First-principles data

crystal	space group	method	result
RbEu(SeO4)2	C2/m	DFT (r2SCAN)	nearest neighbours (Se–O) 1.61 Å; nearest neighbours (Eu–O) 2.28 Å; nearest neighbours (Rb–O) 2.99 Å
Sc2Fe3Ru	No. 194	DFT (r2SCAN)	nearest neighbours (Fe–Fe) 2.46 Å; nearest neighbours (Fe–Ru) 2.56 Å; nearest neighbours (Sc–Ru) 2.93 Å
CsAuPSeS2	No. 12	r²SCAN+rVV10	nearest neighbours (P–S) 2.07 Å; nearest neighbours (P–Se) 2.14 Å; nearest neighbours (Au–S) 2.30 Å; nearest neighbours (Cs–S) 3.60 Å
ScHf4Zr3	No. 25	DFT (r2SCAN)	nearest neighbours (Sc–Zr) 2.87 Å; nearest neighbours (Zr–Zr) 2.89 Å; nearest neighbours (Hf–Zr) 2.95 Å; nearest neighbours (Sc–Hf) 3.03 Å
Ba2CaYCo8O14	No. 1	r²SCAN+U	nearest neighbours (Co–O) 1.80 Å; nearest neighbours (Y–O) 2.20 Å; nearest neighbours (Ca–O) 2.31 Å; nearest neighbours (Ba–O) 2.73 Å
CoMnGaO4	No. 91	r²SCAN+U	nearest neighbours (Co–O) 1.93 Å; nearest neighbours (Ga–O) 1.98 Å; nearest neighbours (Mn–O) 2.01 Å
Mg3Ru2	No. 213	DFT (r2SCAN)	nearest neighbours (Ru–Ru) 2.54 Å; nearest neighbours (Mg–Ru) 2.80 Å
Li2AgSn2	I41/amd	DFT (r2SCAN)	nearest neighbours (Li–Ag) 2.74 Å; nearest neighbours (Ag–Sn) 2.78 Å
Co2PuI8	No. 2	r²SCAN+U+rVV10	nearest neighbours (Co–I) 2.52 Å; nearest neighbours (Pu–I) 3.02 Å
Sr2Rh2Ge	No. 43	DFT (r2SCAN)	nearest neighbours (Rh–Ge) 2.45 Å; nearest neighbours (Sr–Rh) 3.09 Å
Sr2GdCu2IrO8	No. 123	DFT (r2SCAN)	nearest neighbours (Cu–O) 1.92 Å; nearest neighbours (Ir–O) 1.92 Å; nearest neighbours (Gd–O) 2.42 Å; nearest neighbours (Sr–O) 2.72 Å
Ni2TiSi	No. 63	DFT (r2SCAN)	nearest neighbours (Ni–Si) 2.27 Å; nearest neighbours (Ti–Si) 2.53 Å
CrGeON	No. 129	r²SCAN+rVV10	nearest neighbours (Cr–N) 1.93 Å; nearest neighbours (Ge–O) 2.07 Å
Ca2ScPuN4	P2/m	DFT (r2SCAN)	nearest neighbours (Pu–N) 2.12 Å; nearest neighbours (Sc–N) 2.21 Å; nearest neighbours (Ca–N) 2.46 Å
BaFeSi4O10	P4/nmm	r²SCAN+U	nearest neighbours (Si–O) 1.58 Å; nearest neighbours (Fe–O) 1.98 Å; nearest neighbours (Ba–O) 2.89 Å
TaFeNiRu	No. 47	DFT (r2SCAN)	nearest neighbours (Fe–Ni) 2.62 Å; nearest neighbours (Ta–Ru) 2.62 Å
La2EuRhPt2Pb3	No. 38	DFT (r2SCAN)	nearest neighbours (Rh–Pb) 2.84 Å; nearest neighbours (Pt–Pb) 2.99 Å; nearest neighbours (La–Pt) 3.10 Å; nearest neighbours (Eu–Pt) 3.19 Å
Hf2TiZn5	No. 139	DFT (r2SCAN)	nearest neighbours (Ti–Zn) 2.66 Å; nearest neighbours (Zn–Zn) 2.66 Å; nearest neighbours (Hf–Zn) 2.82 Å
LaCuSi	No. 71	DFT (r2SCAN)	nearest neighbours (Cu–Si) 2.40 Å; nearest neighbours (La–Cu) 3.18 Å
Al3Te3I	No. 62	r²SCAN+rVV10	nearest neighbours (Al–I) 2.51 Å; nearest neighbours (Al–Al) 2.55 Å; nearest neighbours (Al–Te) 2.64 Å
Ni2CuAl	No. 225	DFT (r2SCAN)	nearest neighbours (Ni–Al) 2.45 Å; nearest neighbours (Ni–Cu) 2.45 Å
K3ZnNi2F9	No. 164	r²SCAN+U	nearest neighbours (Ni–F) 2.00 Å; nearest neighbours (Zn–F) 2.02 Å; nearest neighbours (K–F) 2.84 Å
FrPt2S3	No. 166	r²SCAN+rVV10	nearest neighbours (Pt–S) 2.34 Å; nearest neighbours (Fr–Pt) 3.60 Å
Ba8Rh3O	No. 166	r²SCAN+rVV10	nearest neighbours (Ba–O) 2.81 Å; nearest neighbours (Ba–Rh) 2.99 Å